Simulation summary

LAK predicts that ordered SnS0.5Se1.5 (space group C2) (remark: doubtful: it includes the strain energy of another functional's geometry) has a formation energy from the elements of -0.38 eV atom⁻¹.